DFT results

Calculations on Ni5O8 [C2/m] with Boltzmann equation in r²SCAN+U (remark: without scattering by spins) yield a ratio of the largest to the smallest principal lattice thermal conductivity at 300 K in r2SCAN with a Hubbard U correction of 2.2, a lattice thermal conductivity along the least conductive direction at 300 K (r2SCAN+U) of 21.22 W m⁻¹ K⁻¹ and a directionally averaged κL at 300 K (BTE, r2SCAN+U) of 37.67 W m⁻¹ K⁻¹.

Calculations on Ga4V2O9 [P-3c1] with Boltzmann equation in r²SCAN+U (remark: without scattering by spins) yield a ratio of the largest to the smallest principal lattice thermal conductivity at 300 K in r2SCAN with a Hubbard U correction of 1.6, a lattice thermal conductivity along the least conductive direction at 300 K (r2SCAN+U) of 4.78 W m⁻¹ K⁻¹ and a directionally averaged κL at 300 K (BTE, r2SCAN+U) of 5.78 W m⁻¹ K⁻¹.

With Boltzmann equation in r²SCAN+U, we obtain for KCoMn2O6 [C2/m] (remark: without scattering by spins) a ratio of the largest to the smallest principal lattice thermal conductivity at 300 K in r2SCAN with a Hubbard U correction of 19.3, a lattice thermal conductivity along the least conductive direction at 300 K (r2SCAN+U) of 1.71 W m⁻¹ K⁻¹ and a directionally averaged κL at 300 K (BTE, r2SCAN+U) of 21.97 W m⁻¹ K⁻¹.

With Boltzmann equation in r²SCAN+U, we obtain for Bi2Fe4O9 [Pbam] (remark: without scattering by spins) a ratio of the largest to the smallest principal lattice thermal conductivity at 300 K in r2SCAN with a Hubbard U correction of 1.3, a lattice thermal conductivity along the least conductive direction at 300 K (r2SCAN+U) of 3.14 W m⁻¹ K⁻¹ and a directionally averaged κL at 300 K (BTE, r2SCAN+U) of 3.72 W m⁻¹ K⁻¹.

With Boltzmann equation in r²SCAN+U, we obtain for KFePtO4 [Pmmn] (remark: without scattering by spins) a ratio of the largest to the smallest principal lattice thermal conductivity at 300 K in r2SCAN with a Hubbard U correction of 5.8, a lattice thermal conductivity along the least conductive direction at 300 K (r2SCAN+U) of 2.40 W m⁻¹ K⁻¹ and a directionally averaged κL at 300 K (BTE, r2SCAN+U) of 8.29 W m⁻¹ K⁻¹.

With Boltzmann equation in r²SCAN+U, we obtain for Ni9O14 [R3] (remark: without scattering by electrons or spins; metallic, and in good metals electrons carry most of the heat; the lattice part leaves out scattering by electrons, so may be too high) a ratio of the largest to the smallest principal lattice thermal conductivity at 300 K in r2SCAN with a Hubbard U correction of 1.2, a lattice thermal conductivity along the least conductive direction at 300 K (r2SCAN+U) of 13.96 W m⁻¹ K⁻¹ and a directionally averaged κL at 300 K (BTE, r2SCAN+U) of 15.66 W m⁻¹ K⁻¹.

With Boltzmann equation in r²SCAN+U, we obtain for NbV3O8 [Cm] (remark: without scattering by spins) a ratio of the largest to the smallest principal lattice thermal conductivity at 300 K in r2SCAN with a Hubbard U correction of 1.6, a lattice thermal conductivity along the least conductive direction at 300 K (r2SCAN+U) of 5.22 W m⁻¹ K⁻¹ and a directionally averaged κL at 300 K (BTE, r2SCAN+U) of 6.48 W m⁻¹ K⁻¹.

Calculations on Ni2(SO4)3 [R-3] with Boltzmann equation in r²SCAN+U (remark: without scattering by spins) yield a ratio of the largest to the smallest principal lattice thermal conductivity at 300 K in r2SCAN with a Hubbard U correction of 1.1, a lattice thermal conductivity along the least conductive direction at 300 K (r2SCAN+U) of 2.08 W m⁻¹ K⁻¹ and a directionally averaged κL at 300 K (BTE, r2SCAN+U) of 2.28 W m⁻¹ K⁻¹.

With Boltzmann equation in r²SCAN+U, we obtain for BaCr2VO6 [C2/m] (remark: without scattering by spins) a ratio of the largest to the smallest principal lattice thermal conductivity at 300 K in r2SCAN with a Hubbard U correction of 2.3, a lattice thermal conductivity along the least conductive direction at 300 K (r2SCAN+U) of 5.42 W m⁻¹ K⁻¹ and a directionally averaged κL at 300 K (BTE, r2SCAN+U) of 10.09 W m⁻¹ K⁻¹.

Calculations on Fe3Ge2O8 [P21/c] with Boltzmann equation in r²SCAN+U (remark: without scattering by spins) yield a ratio of the largest to the smallest principal lattice thermal conductivity at 300 K in r2SCAN with a Hubbard U correction of 1.2, a lattice thermal conductivity along the least conductive direction at 300 K (r2SCAN+U) of 6.00 W m⁻¹ K⁻¹ and a directionally averaged κL at 300 K (BTE, r2SCAN+U) of 6.83 W m⁻¹ K⁻¹.

Calculations on monoclinic CoGeO3 with Boltzmann equation in r²SCAN+U (remark: without scattering by spins) yield a ratio of the largest to the smallest principal lattice thermal conductivity at 300 K in r2SCAN with a Hubbard U correction of 1.8, a lattice thermal conductivity along the least conductive direction at 300 K (r2SCAN+U) of 6.98 W m⁻¹ K⁻¹ and a directionally averaged κL at 300 K (BTE, r2SCAN+U) of 8.98 W m⁻¹ K⁻¹.

With Boltzmann equation in r²SCAN+U, we obtain for Cu2Ti3O8 [C2/m] (remark: without scattering by spins) a ratio of the largest to the smallest principal lattice thermal conductivity at 300 K in r2SCAN with a Hubbard U correction of 1.5, a lattice thermal conductivity along the least conductive direction at 300 K (r2SCAN+U) of 2.98 W m⁻¹ K⁻¹ and a directionally averaged κL at 300 K (BTE, r2SCAN+U) of 3.77 W m⁻¹ K⁻¹.